Simulation summary

DFT (LDA) gives Pt3Se4Te2 (space group Cm) (at 6 GPa) a near-Fermi-level density of states (DOS, window half-width ≈ 0.2 eV) of 0.336 states/eV per atom. PBEsol+SOC predicts that trigonal Co3Pt2 (space group P-3m1) ((0001) biaxial strain, ε = -0.75%) has a near-Fermi-level density of states (DOS, window half-width ≈ 0.2 eV) of 0.943 states/eV per atom, a maximum atom-resolved spin moment of 1.805 Bohr magnetons and a magnitude of the largest atomic orbital magnetic moment of 0.096 Bohr magnetons. DFT (LDA) predicts that cubic CuSi2 (space group Fm-3m) has a near-Fermi-level density of states (DOS, window half-width ≈ 0.2 eV) of 0.365 states/eV per atom and an average electron speed at the Fermi level of 10.69 10⁵ m/s. DFT-PBEsol predicts that trigonal HfTa2SiC4 (space group P3m1) has a near-Fermi-level density of states (DOS, window half-width ≈ 0.2 eV) of 0.202 states/eV per atom.